According to HSE, BaPbSSe (space group R3m) has a mean electron effective mass of 0.27 electron masses.
According to vdW-DF3-opt1, MgBeSe2 (space group Cm) (remark: doubtful) has a mean electron effective mass of 0.20 electron masses.
At the AM05 level, Cs<sub>2</sub>Pb<sub>2</sub>Cl<sub>5</sub>Br (space group Amm2) shows a mean electron effective mass of 0.31 electron masses.
At the LAK level, CdPbSeTe (space group P3m1) shows a mean electron effective mass of 0.27 electron masses.
According to WC, Sr<sub>2</sub>OBr<sub>2</sub> (space group Ibam) has a mean electron effective mass of 0.33 electron masses.
According to r2SCAN+D3(BJ)-ATM, Rb<sub>3</sub>Ag<sub>2</sub>I<sub>5</sub> (space group Immm) has a mean electron effective mass of 0.31 electron masses.
According to r²SCAN, MgCd<sub>2</sub>As<sub>2</sub> (space group P-3m1) (remark: doubtful) has a mean electron effective mass of 0.04 electron masses.
According to LDA, lead thiosilicate (space group Ama2) has a mean electron effective mass of 0.84 electron masses.
According to PBEsol+U, Cd<sub>6</sub>TiO<sub>8</sub> (space group Fm-3m) (remark: doubtful: the gap is so narrow that the bands may be inverted) has a mean electron effective mass of 0.19 electron masses.
According to r²SCAN, InB<sub>4</sub>N<sub>5</sub> (space group I-4m2) (remark: doubtful) has a mean electron effective mass of 2.16 electron masses.
According to SCAN+rVV10, MgIn<sub>2</sub>SnAs<sub>4</sub> (space group I-42m) has a mean electron effective mass of 0.04 electron masses.
At the GGA-PBEsol level, BaMgTe<sub>2</sub> (space group R-3m) shows a mean electron effective mass of 0.38 electron masses.
At the TM level, CsKPdI<sub>4</sub> (space group Pmmm) shows a mean electron effective mass of 0.69 electron masses.
According to HSE, Ge<sub>2</sub>MgSe<sub>2</sub>Te (space group Immm) (remark: doubtful) has a mean electron effective mass of 0.23 electron masses.
According to SG4, KGeAs (space group R3m) (remark: doubtful) has a mean electron effective mass of 0.08 electron masses.
At the MS-PBEl level, Al<sub>2</sub>Se<sub>5</sub> (space group I4/m) shows a mean electron effective mass of 0.62 electron masses.
According to LDA, Na3TlI4 (space group Cmmm) has a mean electron effective mass of 0.42 electron masses.
According to BEEF-vdW, InB4PSb4 (space group I-4) has a mean electron effective mass of 0.38 electron masses.
At the r²SCAN level, Al2SiS (space group I-42d) shows a mean electron effective mass of 0.34 electron masses.
At the r²SCAN level, Ca<sub>4</sub>AsSbO (space group I4mm) shows a mean electron effective mass of 0.27 electron masses.
At the r2SCAN+D3(BJ) level, Hf<sub>3</sub>SeS<sub>4</sub>Te (space group P1) shows a mean electron effective mass of 0.54 electron masses.
According to GGA-PBEsol, BeInAlTe<sub>2</sub>Se<sub>2</sub> (space group C2) has a mean electron effective mass of 0.18 electron masses.
At the r²SCAN level, ScNbO4 (space group C2/m) shows a mean electron effective mass of 1.03 electron masses.
According to AK13, BiSb<sub>3</sub>Te<sub>6</sub> (space group Pm) has a mean electron effective mass of 0.18 electron masses.